formula	symmetry	system	functional	remark	energy referenced to the calculation started from parallel spins [meV per Fe atom]
FePdSb	P4/nmm	AFM ↑↓↑↓	HSE06	doubtful	246.6
FeBi₂	I4/mcm	90° spiral spin structure	LDA	doubtful	115.8
Fe₃In	P6₃/mmc	↑↑↓	r2SCAN	doubtful	363.9
FePb	P6/mmm	spins up-up-down	PBEsol	doubtful	174.0
Fe₃Ge₂	R-3m	magnetic moments in a 120° arrangement	r2SCAN	doubtful	300.6
Ru₂FeAl	Fm-3m	noncollinear tetrahedral spin configuration	HSE06	doubtful	83.81
FePd₃B₄	Pmm2	↑↑↓	r2SCAN+SOC	doubtful	0.864
FePdSe4	C2/m	spins up-up-down	rev-vdW-DF2	doubtful	18.76
FeNbGe₂	Pmmn	AFM ↑↓↑↓	PBEsol	doubtful	301.2
BaSrFe₂O₆	P4/mmm	↑↑↓	WC	doubtful	37.18
Fe₂TlTe₃	Cmcm	AFM ↑↓↑↓	MS0	doubtful	-33.80
Sc₂Fe₃Ir	R-3m	↑↑↓	HSE06	doubtful	324.8